Calculated properties

Formula	Functional	Remark	Result
gas-phase reaction Sn(NiPr2)4 → Sn(NHiPr)(NiPr2)3 + propene	ωB97M-V//PBE0-D3(BJ)	not checked against measurements	ΔH‡_298K for a single step 260.1 kJ/mol; Gibbs free energy of activation at 298 K and 1 bar (one step) 261 kJ/mol; Gibbs free energy of activation at 500 K and 1 bar (one step) 261 kJ/mol; Gibbs free energy of activation at 700 K and 1 bar (one step) 262 kJ/mol
formation of MoO(OH)ClI2 from MoO2I2 and HCl via gas-phase addition	PBE0-D3(BJ)//ωB97X-D3(BJ)	not checked against measurements; part of the path wasn't followed, so the barrier may be higher	298 K activation enthalpy for the singlet channel measured from the separated-reactant asymptote 44.1 kJ/mol
gas-phase reaction WHCl3 → WCl2 + HCl	CCSD(T)//PBE0-D3(BJ)	not checked against measurements; the products need a change of spin	ΔH‡_298K for a single step 299.5 kJ/mol
gas-phase reaction SiHCl3 + NH3 → SiHCl2(NH2) + HCl	ωB97M-V//PBE0-D3(BJ)	not checked against measurements; the barrier from the reactants' complex may be much higher	one-step enthalpic barrier at 298 K, measured from the isolated reactants 53.4 kJ/mol; activation Gibbs energy ΔG‡ at 298 K and 1 bar for a single step, with separated reactants as the zero of energy 96 kJ/mol; activation Gibbs energy ΔG‡ at 500 K and 1 bar for a single step, with separated reactants as the zero of energy 126 kJ/mol; activation Gibbs energy ΔG‡ at 700 K and 1 bar for a single step, with separated reactants as the zero of energy 156 kJ/mol